DFT results

[mBEEF] In5N2P2Sb (I-4m2): density of states within about 0.2 eV of the Fermi energy = 0.190 states/eV per atom
[SOGGA] Zr2CuAl (P4/mmm): min. optical phonon freq. at Γ (imag. as negative) = 125.0 cm-1
[PBEsol] Nb4Co3Ni (Amm2) (remark: without LO-TO splitting): highest-frequency Γ mode without LO–TO splitting = 255 cm-1
[PBEsol] BiSbSeTe2 (C2), at 3 GPa (remark: doubtful: the k-mesh, or the interpolation on it, may be too coarse): longest Te bond length in the first coordination shell = 3.043 Å, relative volume variation = -9.939 %
[PBEsol] Cd2Zn5S5Se2 (R3m): mean atomic volume = 21.7 Å3/atom
[MACE-MPA-0 (machine-learned potential)] CuGa2Te4 (Aem2): formation enthalpy = -0.28 eV per atom
[PBEsol] MgYAu2 (Amm2): min. optical phonon freq. at Γ (imag. as negative) = 61.41 cm-1
[PBEsol] Mn2Rh3Ge (P-3m1), 3 GPa: mean atomic volume = 13.3 Å3/atom
[OFR2] La5Ag4Sn (P4/mmm): density of states within about 0.2 eV of the Fermi energy = 1.040 states/eV per atom
[LDA] Ti3Ga (I4/mmm), +1% biaxial strain in the (001) plane: density of states within about 0.2 eV of the Fermi energy = 0.983 states/eV per atom, mean carrier speed at the Fermi energy = 2.453 10⁵ m/s
[HSE06] Ir2Si (I4/mmm), cell parameters taken from Pt2Si: density of states within about 0.2 eV of the Fermi energy = 0.573 states/eV per atom, mean carrier speed at the Fermi energy = 8.604 10⁵ m/s
[r2SCAN] Pt2Ni3Al5 (C2/m), +3% biaxial strain in the (001) plane, other dimensions held: density of states within about 0.2 eV of the Fermi energy = 0.388 states/eV per atom, strain energy = 28.80 meV atom⁻¹, half-trace of the in-plane stress tensor (compression negative) = 11.07 GPa
[SevenNet-l3i5 (machine-learned potential)] Rh2Pt7 (Fmmm): formation enthalpy = -0.03 eV per atom
[MACE-MPA-0+D3(BJ) (machine-learned potential)] SrRhO6Br (P312): elastic modulus C44 = 28.01 GPa, Poisson's ratio (Voigt–Reuss–Hill average) = 0.298, vL (polycrystal) = 4.654 km/s, polycrystalline transverse sound velocity = 2.496 km/s, Debye temperature (elastic) = 342.8 K
[BEEF-vdW] FePd2Ni5 (I4/mmm), 1.5 GPa: net magnetic moment μ = 0.82 μB/atom
[r2SCAN] YGa3 (Pm-3m), -3% biaxial strain in (001), no Poisson relaxation: min. optical phonon freq. at Γ (imag. as negative) = 92.20 cm-1
[LDA] Sc2GaAlN4 (P4mm) (remark: doubtful: it includes the strain energy of another functional's geometry): formation enthalpy = -1.57 eV per atom
[SCAN] VRh (P4/mmm), 6 GPa: density of states within about 0.2 eV of the Fermi energy = 0.990 states/eV per atom, mean carrier speed at the Fermi energy = 4.670 10⁵ m/s
[r2SCAN] MoSeTe (P63mc): theoretical band gap = 0.79 eV
[HSE06] Mn2Al (I4/mmm), +0.5% biaxial strain in the (110) plane: mean atomic volume = 11.2 Å3/atom
[rMGGAC] Pb6S2SeTe3 (C2/m): median optical transition energy = 3.014 eV
[PET-OMAD-S (machine-learned potential)] Ti6ScInN2 (P4/mmm) (remark: without LO-TO splitting): highest-frequency Γ mode without LO–TO splitting = 596 cm-1
[DSH] C14H8N2Se3 (Pca21), 4 GPa (remark: doubtful: differences from other cells or methods may come from unequal k-meshes, smearings or other settings): theoretical band gap = 2.26 eV
[PET-OMAD-S (machine-learned potential)] MgAl2P2 (P63/mmc), on the lattice of MgIn2P2: bulk modulus = 38 GPa
[rev-vdW-DF2] Y3PSb2 (P-3m1), +0.75% equibiaxial strain in (0001): density of states within about 0.2 eV of the Fermi energy = 0.164 states/eV per atom
[PBEsol] magnesium metaphosphate (MgP2O6) (P-31m): hole effective mass mh* harmonically averaged over directions = 2.737 m0, G_Hill = 115.5 GPa, Hill Young's modulus EH = 284.9 GPa, elastic modulus C11 = 495.4 GPa, elastic modulus C12 = 151.2 GPa
[EAM (force field)] Ti2Fe3Al (P4/mmm): mean atomic volume = 14.0 Å3/atom
[WC] GaB2P2Sb (P3m1): me* = 0.32 m0
[HSE06] NbRh7 (Fm-3m) (remark: doubtful: it includes the strain energy of another functional's geometry): formation enthalpy = -0.35 eV per atom
[MACE-MPA-0 (machine-learned potential)] TiMo3Si2C6 (P3m1): mean atomic volume = 12.0 Å3/atom
[EAM (force field)] FeCo6Pd (Pmm2) (remark: without LO-TO splitting): highest-frequency Γ mode without LO–TO splitting = 305 cm-1
[r2SCAN] W2MoCo3 (Pmm2), +2.4% biaxial strain in (010), no Poisson relaxation: average nearest-neighbor distance ⟨dNN⟩ = 2.584 Å, distance from molybdenum to the closest atom in its first coordination shell = 2.650 Å, longest Mo bond length in the first coordination shell = 2.982 Å